Computed values

According to QSGW, ScIn2N3 in P-3m1, #164 (ε_biax = -1% in the (0001) plane) has a theoretical band gap of 2.47 eV. At the r²SCAN level, V5Ru in Cmmm shows a density of states within about 0.2 eV of the Fermi level of 0.967 states/eV per atom, a Drude plasma energy (mean over directions) of 6.068 eV and a resistivity times mean free path, ρλ (mean over directions) of 6.417 10⁻¹⁶ Ω m². At the HSE06+BSE level, Ba2SiF8 in C2/m, #12 shows a refractive index at 589 nm with excitons of 1.521. According to HSE06, RuPSe in P21/c, #14 (ε_biax = +1.5% in the (001) plane) has a volume of 16.4 Å³/atom. At the HSE06+D3 level, Li2HfCl6 in R-3 (-2% uniaxial strain along [11-20]) shows a mean transverse strain of 0.358 %. At the r²SCAN level, Y6C3SeS2 in C2/m, #12 shows a highest zone-centre vibration of the computed cell of 472.6 cm⁻¹ and an energy of mixing from Y2CS and Y2CSe in the R-3m structure of 4.882 meV/atom. According to PBEsol, W3Rh in Fm-3m has an elastic constant C44 of 136.1 GPa, a Drude plasma energy (mean over directions) of 5.352 eV, a resistivity times mean free path, ρλ (mean over directions) of 6.832 10⁻¹⁶ Ω m² and a Poisson's ratio (Hill average) of 0.426. At the r²SCAN level, YHgNS in R-3m, #166 shows a mean electron effective mass of 0.18 m_e.